Simulation summary

HSE06-D3(BJ)//r2SCAN+rVV10 gives the reaction O-H* + Ge(NMe2)4 → O-Ge(NMe2)3* + HNMe2 (first ligand exchange) on hydroxylated α-Al2O3(0001), with 15.3 bridging OH per nm² (1.37 nm² cell) a computed energy gap of the unreacted thin slab including surface states of 5.60 eV, a top of the slab's occupied states referenced to vacuum before the step of -6.36 eV, a vacuum-referenced LUMO level of the slab prior to the reaction of -0.76 eV, a computed post-reaction bandgap of the thin slab with surface states included and any volatile product desorbed of 4.54 eV, a post-reaction HOMO level of the slab relative to E_vac (any gaseous by-product removed) of -5.29 eV and a lowest unoccupied orbital energy of the slab on the vacuum scale after the step, once any gaseous product has left of -0.75 eV.
harmonic transition-state theory on RPBE//rev-vdW-DF2 gives SiH3I* → SiH3* + I* on the Si-terminated Mo5Si3(110) surface (remark: it probably has a faster way to split; only an estimate, as no saddle converged) a log10 k_fwd (s⁻¹) at 200 °C of 7.6, a log10 k_fwd (s⁻¹) at 300 °C of 8.4, a log10 k_fwd (s⁻¹) at 400 °C of 9.0, a log10 of the backward rate constant in site⁻¹ s⁻¹ at 300 °C and unit coverages of -0.8 and a log10 of the reaction probability per gas-surface collision at 300 °C of -3.7.